First-principles data

1. orthorhombic Li2MgBr4 (space group Cmmm, orthorhombic), strained +0.75% in shear between [100] and [001]: PBEsol strain energy 0.046 meV/atom, σ_shear 0.088 GPa
2. Ag2Cu3Ge (space group R-3m): HSE06 computed band gap E_g 0.00 eV